compound	space group	system	method	binding energy of the lowest direct exciton [eV]	energy of the lowest bright exciton [eV]
FGaS	#156	two-dimensional (2D) nanosheet, number of layers: 1	HSE06+BSE	1.305	3.480